Computed values

Crystal; Case; Functional; Directionally averaged hole effective mass (harmonic mean) [m0]; ΔE vs. the undeformed cell [meV/atom]; Applied uniaxial stress (σ > 0 for tension) [GPa]; expt.
sphalerite-type cadmium selenide; +0.75% [111] uniaxial strain; OFR2; 0.194; 0.114; 0.411; unstrained CdSe (wurtzite, P63mc): hole mass = 0.63 m_e (density-of-states, valence band v1)